{"formula": "ordered PbS₀.₂₅Se₀.₂₅Te₀.₅", "sg": "C2/m, no. 12", "case": "+0.75% uniaxial strain along [100]", "xc": "LDA", "volume [Å³/atom]": 29}